Computed values

Task: estimate the LDA result for a neutral P vacancy in Al2PAs (P-4m2) (32-atom cell) (remark: doubtful: the moment doesn't fit the electron count, so bands are partly filled on this k-mesh).
Answer: total spin moment per cell 0.628 Bohr magnetons and maximum local spin moment 0.023 Bohr magnetons

Q: What does r2SCAN give for an antimony atom occupying a tellurium lattice site (SbTe) (site 2 of 2) in Ag₂Ga₂SeTe₃ (C2) (1 out of 12)?
A: The total spin moment per cell is 0.980 Bohr magnetons and the maximum local spin moment is 0.230 Bohr magnetons.

Task: estimate the LDA result for an arsenic atom occupying a selenium lattice site (AsSe) in Cd₂SeTe (Pmc2₁) (1 out of 8) (remark: doubtful).
Answer: total spin moment per cell 0.246 Bohr magnetons and maximum local spin moment 0.088 Bohr magnetons

Task: estimate the PBEsol result for a phosphorus atom occupying a carbon lattice site (PC) (site 3 of 5) in TiSi₄C₅ (Cm) (doped with 6.67% phosphorus) (remark: doubtful: the cell isn't fully relaxed).
Answer: total spin moment per cell 0.247 Bohr magnetons and maximum local spin moment 0.035 Bohr magnetons

Q: What does PBEsol give for a neutral nickel-on-phosphorus antisite defect (NiP) in SrNi₆P₂ (P4/mmm) (supercell of 36 atoms) (remark: doubtful)?
A: The total spin moment per cell is 0.328 Bohr magnetons.

Task: estimate the N12 result for Zr substituting for Cu in CuBS2 (I-42d) (1 in 10) (remark: doubtful: the moment doesn't fit the electron count, so bands are partly filled on this k-mesh).
Answer: total spin moment per cell 1.37 Bohr magnetons and maximum local spin moment 0.660 Bohr magnetons

Task: estimate the PBEsol result for a neutral missing indium atom (VIn) (4-fold site) in CdZnIn₄O₈ (R3m) (supercell of 28 atoms).
Answer: total spin moment per cell 3 Bohr magnetons and maximum local spin moment 0.557 Bohr magnetons

Task: estimate the r2SCAN+rVV10 result for a neutral missing arsenic atom (VAs) in Ga₄P₃As (Cmc2₁) (supercell of 32 atoms).
Answer: total spin moment per cell 0.926 Bohr magnetons and maximum local spin moment 0.100 Bohr magnetons

Q: What does TM give for Pb substituting for Y in orthorhombic LaYO3 (Pnma) (1 in 8)?
A: The total spin moment per cell is 0.925 Bohr magnetons and the maximum local spin moment is 0.251 Bohr magnetons.

Q: What does HSEsol give for a rhenium atom occupying a molybdenum lattice site (ReMo) (site 2 of 4) in a sheet of TiMo₄S₈Se₂ (1 out of 8) (remark: doubtful)?
A: The total spin moment per cell is 0.000 Bohr magnetons and the maximum local spin moment is 0.000 Bohr magnetons.

Task: estimate the r2SCAN+rVV10 result for a carbon atom occupying a nitrogen lattice site (CN) (6-fold site) in Mg₃MnN₃ (Cmcm) (1 out of 12).
Answer: total spin moment per cell 1 Bohr magnetons and maximum local spin moment 1.708 Bohr magnetons

Task: estimate the PBEsol result for a zinc atom occupying a gallium lattice site (ZnGa) in Sc₄Co₃Ga (P4/mmm) (1 out of 4) (remark: doubtful).
Answer: total spin moment per cell 2.529 Bohr magnetons

Q: What does LDA give for a neutral As vacancy (site 3 of 3) in Al6PAs5 (C222) (48-atom cell) (remark: doubtful)?
A: The total spin moment per cell is 0.477 Bohr magnetons and the maximum local spin moment is 0.016 Bohr magnetons.

Q: What does TM give for a hafnium atom occupying a tantalum lattice site (HfTa) in TaMnPt₂ (P4/mmm) (1 out of 8)?
A: The total spin moment per cell is 16.58 Bohr magnetons and the maximum local spin moment is 2.672 Bohr magnetons.

Task: estimate the DD-RSH-CAM result for a bismuth atom occupying a tellurium lattice site (BiTe) (next to 6 Li and 3 Na) in NaLiTe (P-62m) (doped with 5.56% bismuth).
Answer: total spin moment per cell 1 Bohr magnetons and maximum local spin moment 0.331 Bohr magnetons

Q: What does r2SCAN give for a gold atom occupying a zinc lattice site (AuZn) (site 6 of 6) in HgZn₃S₃Se (P3m1) (1 out of 18) (remark: doubtful: the moment doesn't fit the electron count, so bands are partly filled on this k-mesh)?
A: The total spin moment per cell is 0.619 Bohr magnetons and the maximum local spin moment is 0.158 Bohr magnetons.

Task: estimate the PBEsol result for a scandium atom occupying a tin lattice site (ScSn) in La₂Sn₂O₇ pyrochlore (1 out of 8) (remark: doubtful: the moment doesn't fit the electron count, so bands are partly filled on this k-mesh).
Answer: total spin moment per cell 0.773 Bohr magnetons and maximum local spin moment 0.070 Bohr magnetons

Q: What does N12 give for a vanadium atom occupying a chromium lattice site in CrHfCN (Cm) (1 out of 8) (remark: doubtful: the moment doesn't fit the electron count, so bands are partly filled on this k-mesh)?
A: The total spin moment per cell is 1.469 Bohr magnetons and the maximum local spin moment is 2.088 Bohr magnetons.

Task: estimate the r2SCAN result for an iron atom occupying a vanadium lattice site (Fe(V)) in Ta₂NbVN₄ (P-6m2) (1 out of 4) (remark: doubtful: the moment doesn't fit the electron count, so bands are partly filled on this k-mesh).
Answer: total spin moment per cell 2.875 Bohr magnetons and maximum local spin moment 3.200 Bohr magnetons

Task: estimate the BEEF-vdW result for a neutral interstitial lithium atom (Liᵢ) in Ga₂AlB₅N₈ (Pm) (supercell of 32 atoms).
Answer: total spin moment per cell 1.001 Bohr magnetons and maximum local spin moment 0.089 Bohr magnetons

Task: estimate the rVV10 result for a tantalum atom occupying a tungsten lattice site (TaW) (site 2 of 3) in W₃MoSe₃Te₅ (Cm) (1 out of 6) (remark: doubtful).
Answer: total spin moment per cell 0.369 Bohr magnetons and maximum local spin moment 0.083 Bohr magnetons

Q: What does TASK give for Ba substituting for Y (site 2 of 2) in YInO3 (P63cm) (1 in 6)?
A: The total spin moment per cell is 1 Bohr magnetons and the maximum local spin moment is 0.096 Bohr magnetons.

Task: estimate the r2SCAN+rVV10 result for a neutral cesium self-interstitial (Csᵢ) in Cs₂AuMnBr₆ (I4/mmm) (supercell of 30 atoms).
Answer: total spin moment per cell 13 Bohr magnetons and maximum local spin moment 4.233 Bohr magnetons

Q: What does mBJ give for a neutral Li interstitial in half-Heusler NbIrGe (F-43m) (24-atom cell) (remark: doubtful: the moment doesn't fit the electron count, so bands are partly filled on this k-mesh)?
A: The total spin moment per cell is 0.519 Bohr magnetons and the maximum local spin moment is 0.066 Bohr magnetons.